Simulation summary

crystal & space group & case & method & remark & surface energy [J m-2] \\
\hline
monoclinic CaLaMgO$_{6}$Ta & P2$_{1}$, monoclinic & (001) slab & r2SCAN meta-GGA & - & 1.37 \\
double perovskite La$_{2}$LiNbO$_{6}$ & - & (010) slab & r2SCAN meta-GGA & - & 0.96 \\
Y6FeBi2 & P-62m & (0001) surface & r2SCAN meta-GGA & - & 1.10 \\
orthorhombic scandium germanide Sc$_{5}$Ge$_{4}$ & Pnma, orthorhombic & (001) slab & r2SCAN meta-GGA & perhaps lowered by a distortion & 1.33 \\
monoclinic zirconium titanium carbide ZrTiC & C2/m, monoclinic & (100) slab & r2SCAN meta-GGA & - & 1.73 \\
Tb3Ga8 & Immm & (107) surface & r2SCAN meta-GGA & - & 0.93 \\
TeF6 & Pnma & (001) surface & r²SCAN+rVV10 & - & 0.14 \\
orthorhombic zirconium manganese silicide ZrMnSi$_{2}$ & Immm, orthorhombic & (101) slab & DFT (PBEsol) & - & 2.24 \\